Computed values

AgBa2Fe2N3 in Cc by MACE-MPA-0 (machine-learned potential) -> lowest zone-center optical phonon frequency (negative if imaginary) 58.03 1/cm
V<sub>3</sub>CoNi<sub>3</sub>Si<sub>5</sub> in R3m by DFT-PBEsol -> density ρ 5.558 g/cm³, average nearest-neighbour interatomic distance 2.305 Å, lattice constant a 3.773 Å, lattice parameter c 38.42 Å, average of the 8 shortest interatomic distances from the Co site 2.318 Å
Ba<sub>2</sub>CaS<sub>3</sub> in P-3m1 by DFT-HSE06 -> cell volume per atom 29.4 A^3/atom
SrAg<sub>2</sub>Pb<sub>2</sub> in P4/nmm by DFT-HSE06 -> cell volume per atom 28.0 A^3/atom